With optB88-vdW//r2SCAN+rVV10, we obtain for the reaction MoOCl4 → MoOCl3* + Cl* at a full inhibitor layer of butanethiol (bound by BuSH → C4H9* + S* + ½ H2; 2.7 per nm²) on bare W(110) surface (lateral cell area: 1.48 nm²) (remark: not checked against measurements; the inhibitors move aside, over an unknown barrier) a ΔEr for forming the adsorbed products from the non-interacting reactants of -3.03 eV.

Calculations on the reaction [C4H9N]H* + Hf(NMe2)4 → [C4H9N]Hf(NMe2)3* + HNMe2 (Hf(NMe2)4 = tetrakis(dimethylamido)hafnium) at a full inhibitor layer of butylamine (bound by BuNH2 → C4H10N* + ½ H2; 2.5 per nm²) on bare Ru(0001) surface (lateral cell area: 1.57 nm²) with optB88-vdW//r2SCAN+rVV10 (remark: not checked against measurements; the separated products may be too high) yield a net reaction energy with reactants and products at infinite separation of -0.02 eV.

With rev-vdW-DF2//r2SCAN+rVV10, we obtain for the reaction MoCp2H2 → MoH(C5H5)2* + H* (MoCp2H2 = bis(cyclopentadienyl)dihydridomolybdenum) at a full inhibitor layer of aniline (bound by aniline → C6H6N* + ½ H2; 2.6 per nm²) on bare Mo(110) surface (lateral cell area: 1.54 nm²) (remark: not checked against measurements; a spectator ligand has slipped on or left its metal; the inhibitors move aside, over an unknown barrier) a ΔEr for forming the adsorbed products from the non-interacting reactants of 2.38 eV.

Calculations on the reaction [C2H3O2]* + MoO2Br2 → Br* + [C2H3O2]MoO2Br at a full inhibitor layer of acetic acid (bound by AcOH + NH2* → C2H3O2* + NH3; 4.3 per nm²), less one molecule per cell, on amorphous Si3N4 with 4.3 NH2 and 4.3 NH per nm² (1.16 nm² cell) with optB88-vdW//r2SCAN+rVV10 (remark: not checked against measurements; its edge-sharing tetrahedra may be unusually reactive; one patch of a glass that a learned potential made; the slab has a lower form) yield a net reaction energy with reactants and products at infinite separation of 0.46 eV.

With RPBE//rev-vdW-DF2, we obtain for the dissociation of SiOC(CF3)(CHC(CF3)(O))* into hfac* and Si* on Rh(211) (hfac: hexafluoroacetylacetonate) (remark: not checked against measurements) an energy change of the surface reaction, each species adsorbed on its own of 0.58 eV.

Calculations on the reaction CH3C* + O* → CH2C* + OH* on Pt(111) with RPBE//rev-vdW-DF2 (remark: not checked against measurements) yield an energy change of the surface reaction, each species adsorbed on its own of 0.49 eV.

Calculations on the reaction Hacac → acac* + H* (by O-H scission; Hacac = acetylacetone (enol)) on bare C54-phase TiSi2(001) (lateral cell area: 1.57 nm²) with RPBE//r2SCAN+rVV10 (remark: not checked against measurements; other bonds change too; the slab has a lower form) yield a ΔE_rxn (separated reactants → adsorbed products, surface annealed) of -1.30 eV.

Calculations on the elementary step Pt(PF3)4* → Pt(PF3)3* + PF3* on Si-terminated PtSi(011) (b < a < c setting) with RPBE//rev-vdW-DF2 (remark: this method puts whole depositions too far uphill) yield an energy change of the surface reaction, each species adsorbed on its own of 0.10 eV.

Calculations on the reaction C2* → 2 C* on Co(0001) with r2SCAN+rVV10//rev-vdW-DF2 (remark: not checked against measurements) yield an energy change of the surface reaction, each species adsorbed on its own of 1.29 eV.

Calculations on CHNH* → CNH* + H* on Al/Rh-terminated RhAl(110) with RPBE//rev-vdW-DF2 (remark: not checked against measurements) yield an energy change of the surface reaction, each species adsorbed on its own of -0.14 eV.

Calculations on the reaction C5H6* → C5H5* + H* on the Ir(211) surface with RPBE//rev-vdW-DF2 (remark: not checked against measurements) yield an energy change of the surface reaction, each species adsorbed on its own of -0.13 eV.

Calculations on the step in which adsorbed NH3 and adsorbed F react to give adsorbed NH2 and adsorbed HF on Co/Si-terminated CoSi(100) with optB88-vdW//rev-vdW-DF2 (remark: not checked against measurements) yield an energy change of the surface reaction, each species adsorbed on its own of 1.20 eV.